| Crystal | Space group | Case | Functional | Surface energy γ [J/m²] |
|---|---|---|---|---|
| trigonal SrGe2 (strontium digermanide) | P-3m1, trigonal | (11-22) surface plane | r2SCAN+rVV10 | 0.8 |